[LAK] Nb3In (space group Pm-3n), V substituting for In, 25% V: density of electronic states g(E) within roughly 0.4 eV on either side of the Fermi level = 1.058 states/eV per atom
[MS-B86bl] Al6Ir5Rh (space group Cmmm, no. 65), neutral nitrogen at an interstitial site (N_i), 36-atom simulation cell: density of electronic states g(E) within roughly 0.4 eV on either side of the Fermi level = 0.260 states/eV per atom
[PBEsol] CuLa2NiSi4 (space group C2, no. 5), arsenic-on-silicon substitution (AsSi) (site 4 of 4), 1 of 16 replaced: density of electronic states g(E) within roughly 0.4 eV on either side of the Fermi level = 0.313 states/eV per atom
[SOGGA] N2O3Zr8 (space group C2/m, no. 12): density of electronic states g(E) within roughly 0.4 eV on either side of the Fermi level = 0.463 states/eV per atom
[HSE06] AlPd2Pt (space group Fmmm, no. 69): density of electronic states g(E) within roughly 0.4 eV on either side of the Fermi level = 0.402 states/eV per atom
[r2SCAN] Ba2SrZn (space group P4/mmm, no. 123), neutral antisite strontium on the barium sublattice (SrBa), 32-atom simulation cell: density of electronic states g(E) within roughly 0.4 eV on either side of the Fermi level = 1.038 states/eV per atom
[r2SCAN] Au3CuTiZr (space group Imm2, no. 44): density of electronic states g(E) within roughly 0.4 eV on either side of the Fermi level = 0.404 states/eV per atom, spin polarization near EF = 32.64 %, largest local spin magnetic moment μ_spin = 0.776 Bohr magnetons, mixing energy relative to Zr2CuAu3 and Ti2CuAu3 in the P4mm structure = -7.011 meV atom⁻¹
[PBEsol] As2HfW (space group Pmc21, no. 26): density of electronic states g(E) within roughly 0.4 eV on either side of the Fermi level = 0.382 states/eV per atom
[HSE06] SnTi3 (space group Pm-3m, no. 221), chromium-on-tin substitution (CrSn), 1 of 8 replaced: density of electronic states g(E) within roughly 0.4 eV on either side of the Fermi level = 0.830 states/eV per atom
[HSE06] MoSi8W3 (space group P4/mmm, no. 123), neutral vacant silicon site (VSi) (site 3 of 4), 48-atom simulation cell: density of electronic states g(E) within roughly 0.4 eV on either side of the Fermi level = 0.191 states/eV per atom
[r2SCAN] δ-Al3Pd2 (space group P-3m1, no. 164), zinc-on-palladium substitution (ZnPd), 1 of 18 replaced: density of electronic states g(E) within roughly 0.4 eV on either side of the Fermi level = 0.215 states/eV per atom
[r2SCAN+D3(BJ)] BNbPt (space group Cmcm, no. 63), phosphorus-on-boron substitution (PB), 1 of 10 replaced: density of electronic states g(E) within roughly 0.4 eV on either side of the Fermi level = 0.384 states/eV per atom